According to r²SCAN+rVV10, Rb2AgVSe4(100) surface [Fddd, No. 70] (4.4 Å slab) has a largest atomic spin magnetic moment of 2.424 Bohr magnetons.